First-principles data

cubic ZnMnCr4S8 in F-43m, cubic, temperature: 300
functional: Boltzmann equation in r²SCAN
average frequency-normalised phonon linewidth at 300 K (Boltzmann transport, r2SCAN): 0.61 %
fraction of the phonon thermal conductivity carried by interband tunneling at 300 K (r2SCAN BTE): 1.54 %